Calculated properties

Compound	System	Theory	Remark	log10 of the uptake rate ratio, TiN(100) versus Si3N4, 150 °C	log10 of the uptake rate ratio, TiN(100) versus Si3N4, 250 °C	log10 of the uptake rate ratio, TiN(100) versus Si3N4, 350 °C
uncovered TiN(100) vs. amorphous Si3N4 functionalized with NH2 at 4.3/nm² and NH at 4.3/nm²	initial uptake of bis(ethylcyclopentadienyl)ruthenium after the inhibitor acetic acid (100 Pa; a full layer wherever it stays), 10 Pa precursor partial pressure	transition-state theory on rev-vdW-DF2//r²SCAN+rVV10 (no better than guessing on published processes)	this method missed its lab check on sticking probabilities; first steps on ideal surfaces, not a film's selectivity; one patch of a glass that a learned potential made; the slab has a lower form; this approach missed its lab check on selectivity; uptake on Si3N4 may be too low; uptake on TiN(100) may be too low	-5.0	-4.0	-3.2